First-principles data

Calculations on a (001) film of TaV<sub>5</sub>W<sub>6</sub> (about 13 Å thick ({110} on the underlying cubic axes), with Ti for the outermost V) with GGA-PBEsol yield a work function of 4.82 eV.

Calculations on a sheet of Hf3Te2 (I4/mmm) (3 layers) with HSE06+D3(BJ) yield a work function of 4.02 eV.